Simulation summary

| Formula | Space group | Case | Method | Remark | Result |
|---|---|---|---|---|---|
| Sc2InAl2GaN6 | Pm, no. 6 | - | r²SCAN+D3(BJ)-ATM | - | formation energy from the elements -1.17 eV atom⁻¹ |
| ZnTe | P6422 | +4.5% shear strain between [0001] and [1-100] | bond-order (force field) | doubtful: it relaxed to a cell whose proportions differ from the given one's by over 8% | strain energy per atom 4.075 meV per atom; shearing stress 1.185 GPa |
| Zn5Cu4 | I4/mmm, no. 139 | at 16 GPa | HSEsol | - | mean atomic volume 11.4 Å³ per atom |
| Mg2GeSe4 | Fd-3m, no. 227 | at 4.5 GPa | DFT-r2SCAN | - | a 10.66 Å; crystal density 4.794 g/cm³; mean NN distance 2.441 Å; minimum first-shell coordination distance d_min of Ge 2.364 Å; distance from Ge to its farthest first-shell neighbor 2.364 Å; volumetric strain -6.176 % |
| Hf2PdAg3 | P4mm | - | DFT-r2SCAN | - | density of electronic states g(E) within roughly 0.2 eV on either side of the Fermi level 0.445 states/eV per atom; free-carrier plasma energy averaged over all directions 3.208 eV; intraband plasma energy for polarisation parallel to the basal plane 3.689 eV; ωp ∥ c 1.914 eV; orientation-averaged ρλ product 19.46 10⁻¹⁶ Ω m²; product of resistivity and electron mean free path in the ab plane 14.31 10⁻¹⁶ Ω m² |
| BiSbO3 | Pna21, no. 33 | - | DFT-r2SCAN | - | calculated direct band gap 2.865 eV |
| NaIn2I3 | Immm | -4.5% biaxial strain in the (010) plane, other dimensions held | DFT (LDA) | doubtful | ⟨ε∞⟩ 8.252; mean long-wavelength refractive index 2.873 |
| Mg2AlNbO6 | Fm-3m, no. 225 | - | MACE-MPA-0 (machine-learned potential) | - | formation energy from the elements -2.51 eV atom⁻¹ |